First-principles data

G0W0 with spin-orbit coupling run on Cs₃RbPb₂Ge₂ [#5] finished: calculated band gap = 1.5 eV
phonons alone in PBEsol, with the spins held in order, at 300 K run on Fe₈Al [#139] finished: phonon-limited mean free path of electrons at 300 K = 6.7 nm, phonon-limited resistivity at 300 K = 19.50 μΩ cm
r2SCAN meta-GGA run on Tc₉Ni [#38] finished: density = 11.29 g/cm³, energy above competing phases = 29 meV/atom, states at Fermi level = 1.04 per eV per atom
r2SCAN, for the best-conducting or the mean polarisation run on Li₂PtIn [#194] finished: energy of the lowest plasmon for the best-conducting or the mean polarisation = 7.37 eV